First-principles data

Crystal & System & Functional & Remark & Result \\
\hline
corundum (Al2O3) & Pt at the Al position, charge 0, spin 1/2, about C1 symmetry, nucleus: Al with 6 O at 1.84 to 1.99 Å, 2.81 Å from the atom with the most spin & HSE06 & - & e²qQ/h of ²⁷Al 1.75 MHz; nuclear quadrupole coupling asymmetry η 0.83; spin density integrated over the atom's Voronoi cell -0.002 electrons; site-projected net spin of s character (PAW sphere) -0.001 electrons; Np↑ − Np↓ in the atom's PAW sphere -0.001 electrons; integrated d spin density inside the atomic PAW sphere -0.001 electrons \\
AlN & Sc at the Al position next to Ti at the Al position, charge 0, spin 1/2, about Cs symmetry, nucleus: Al with 4 N at 1.88 to 1.91 Å, 2.98 Å from the atom with the most spin, mean of 2 alike & r2SCAN on HSE06 geometries & the sign means little, as η is near 1 & e²qQ/h of ²⁷Al 2.72 MHz \\